[r²SCAN+rVV10] OH-terminated α-cristobalite SiO2(101), 4.9 single SiOH/nm², reaction O-Co(iPr-amd)* + H2O + H2O → O-Co(OH)* + HiPr-amd + H2O (co-reactant's ligand exchange; following O-H* + Co(iPr-amd)2 → O-Co(iPr-amd)* + HiPr-amd; the grafted Co is bonded to one O and one OH of the surface; iPr-amd = N,N'-diisopropylacetamidinato), 1.63 nm² cell (remark: the reference surface isn't in its lowest form; the reference surface relaxed to a lower form): zero-point correction to Ea from the adsorbed state = -0.17 eV, ZPE correction to the transition state energy, referenced to the separated reactants = 0.03 eV, zero-point correction to the co-adsorption energy of both molecules before reaction = 0.21 eV, ΔZPE of reaction (separated reactants → separated products) = 0.09 eV